PBEsol+DMFT predicts that MnRh<sub>6</sub>Cd<sub>3</sub>In<sub>2</sub> (space group Cmmm, orthorhombic) has a calculated bandgap energy of 0.00 eV.
r2SCAN+D3(BJ) gives a neutral O vacancy (next to 3 Y) in BaY2O4 (space group Cmcm) (28-atom cell, from the pure elements) a formation enthalpy of 7.25 eV.
r2SCAN meta-GGA predicts that the (101) facet of AgSn<sub>4</sub> (space group P4/nbm, tetragonal) (thickness t = 4.4 Å) has a mean nearest-neighbor separation of 2.835 angstrom, a geometric slab thickness excluding atomic radii of 2.880 angstrom and a shortest interatomic distance of 2.811 angstrom.
HSE06+BSE predicts that the (010) facet of CsSnF<sub>2</sub>Br (space group Cm, monoclinic) (thickness t = 3.6 Å) has an electron–hole binding energy of the lowest direct excitonic state of 2.224 eV and an energy of the first bright exciton of 1.737 eV.
PET-OMAD-S (machine-learned potential) predicts that a chlorine-on-sulfur substitution in PdSeS (space group P3m1, trigonal) (1-in-9 replacement) (remark: doubtful: it includes the strain energy of another functional's geometry) has a substitution energy E<sub>sub</sub> of -0.11 eV.
HSE06 hybrid DFT predicts that a neutral lead vacancy (next to 2 S and 2 Se) in PbCd<sub>3</sub>S<sub>3</sub>Se (space group Cm, monoclinic) (supercell of 32 atoms) (remark: doubtful) has a calculated max. energy gap near E<sub>F</sub> of 0.777 eV and a total spin magnetic moment of the cell of 0.000 μB.
DFT (PBEsol) gives BaSr<sub>2</sub>V<sub>3</sub>O<sub>9</sub> (space group P-3m1, trigonal) a formation energy per atom of -2.85 eV per atom.
DFT (PBEsol) predicts that the (010) facet of CsLiCdO<sub>2</sub> (space group P-1, triclinic) (thickness t = 22.5 Å) has a γ<sub>surf</sub> of 0.55 J m-2.
DFT (PBEsol) gives Sr substituting for La in MgLa2ZrO6 (space group P21/c) (1 in 8) a calculated max. energy gap near E<sub>F</sub> of 4.303 eV and a calculated HOMO-LUMO energy gap ΔE<sub>HL</sub> of 0.000 eV.
r2SCAN meta-GGA gives orthorhombic PtSi (space group Pnma) an elastic Debye temperature θ<sub>D</sub> of 335.4 K.
MACE-MPA-0 (machine-learned potential) predicts that MgCu<sub>2</sub>SiTe<sub>4</sub> (space group Pmn2<sub>1</sub>, orthorhombic) has a volume of 28.7 Å³/atom.
r2SCAN meta-GGA gives the (010) facet of ordered In<sub>0.75</sub>Ga<sub>0.25</sub>P<sub>0.75</sub>Sb<sub>0.25</sub> (space group Amm2, orthorhombic) (thickness t = 8.4 Å) an EA of 4.12 eV.
PBEsol+DMFT gives a nickel-on-cobalt substitution (site 2 of 2) in Co<sub>6</sub>HfZr<sub>2</sub>Si<sub>6</sub> (space group I4/mmm, tetragonal) (with 16.7% nickel) a largest long-lived d-shell local moment in the paramagnetic state of 0.376 μB and a largest equal-time local magnetic moment of any d shell of 1.380 μB.
MS-B86bl predicts that the (100) facet of Au<sub>4</sub>InSnSb<sub>2</sub> (space group I4/mmm, tetragonal) (thickness t = 5.6 Å) (remark: doubtful: it includes the strain energy of another functional's geometry) has a γ<sub>surf</sub> of 0.41 J m-2.
HSE06 hybrid DFT predicts that the (100) surface of Lu2Te3 (space group Fddd) (8.4 Å film) has a γ<sub>surf</sub> of 0.68 J m-2.
PET-OMat-S (machine-learned potential) gives a zirconium-on-lanthanum substitution in LaBiTe (space group Pnma, orthorhombic) (1-in-8 replacement) a substitution energy E<sub>sub</sub> of 2.54 eV.
PBEsol+U+D4 predicts that a sheet of UO2Br has a largest atomic spin magnetic moment of 0.845 μB.
vdW-DF-C09 predicts that Hf<sub>2</sub>VSnS<sub>8</sub> (space group P2/m, monoclinic) has a density of states N(E) averaged over approximately E<sub>F</sub> ± 0.4 eV of 0.326 states/eV per atom, a spin polarization around the Fermi energy of 74.81 % and a largest atomic spin magnetic moment of 1.087 μB.
HSE06 hybrid DFT predicts that the (10-10) facet of YAgSe<sub>2</sub> (space group P-3m1, trigonal) (thickness t = 13.9 Å) has a calculated bandgap energy of 1.83 eV.
r2SCAN meta-GGA predicts that the (100) facet of Zr<sub>5</sub>Ru (space group C2/m, monoclinic) (thickness t = 10.2 Å) has a density of states N(E) averaged over approximately E<sub>F</sub> ± 0.2 eV of 1.265 states/eV per atom.
HSE06 hybrid DFT gives the (110) facet of CrCo<sub>2</sub>Ge Heusler alloy (thickness t = 6.0 Å) (remark: doubtful: it includes the strain energy of another functional's geometry) a γ<sub>surf</sub> of 2.01 J m-2.
r2SCAN+rVV10 predicts that a neutral lithium vacancy in LiTiIrSi (space group F-43m, cubic) (64-atom supercell, elemental reference states) has a formation enthalpy of 1.06 eV.
OFR2 gives Hf3In5 (space group Cmmm) (remark: doubtful: it includes the strain energy of another functional's geometry) a formation energy per atom of -0.18 eV per atom.
r2SCAN meta-GGA predicts that the (101) facet of NbFe<sub>4</sub>Pt<sub>5</sub> (space group P4/mmm, tetragonal) (thickness t = 10.8 Å) has a density of states N(E) averaged over approximately E<sub>F</sub> ± 0.2 eV of 0.585 states/eV per atom, a spin polarization around the Fermi energy of -36.24 % and a largest atomic spin magnetic moment of 3.424 μB.